First-principles data

Calculations on the reaction Ba* + 2 F* + HI(g) → Ba vacancy + BaFI(g) + HF(g) at a top Ba atom (originally bonded to 7 F) on BaF2 surface with (111) orientation (A = 1.48 nm² per surface cell) with rev-vdW-DF2//r2SCAN+rVV10 (remark: r2SCAN+rVV10 missed its lab check on which materials etch) yield a ΔE_rxn per atom removed (overall reaction) of 5.20 eV.
With r2SCAN+rVV10, we obtain for the reaction [C8H11O2Si]* + Ru(tmm)(CO)3 → [C8H11O2Si]Ru(tmm)(CO)2* + CO (Ru(tmm)(CO)3 = tricarbonyl(trimethylenemethane)ruthenium) at a full inhibitor layer of trimethoxy(phenyl)silane (bound by SiPh(OMe)3 + H* → SiC8H11O2* + CH4O; 2.1 per nm²), less one molecule per cell, on amorphous SiO2 with 4.1×10¹⁴ OH/cm² (slab cell with a surface area of 1.45 nm²) (remark: not checked against measurements; an unconfirmed saddle; one patch of a glass that a learned potential made; the reference layer relaxed to a lower form; the slab has a lower form) a ΔE‡ relative to the separated reactants of 1.64 eV and a transition-state energy relative to the adsorbed state of 2.42 eV.